Compound  Space group  System  Theory  Theoretical band gap [eV]  experimental value
Rh2Pt3  I4/mmm  (110) surface, t_film = 7.7 Å  DFT-HSE06  0.0  -
pyrite-type iron ditelluride  -  (001) surface, t_film = 6.2 Å  HISS  2.2  bulk FeTe2 (Pnnm): band gap 0.92 eV (thermal gap)
Ga4Te2SeS  Pm  -  SCAN  0.7  -
TaNbC2  R3m  (11-20) surface, t_film = 6.2 Å  DFT-HSE06  0.0  -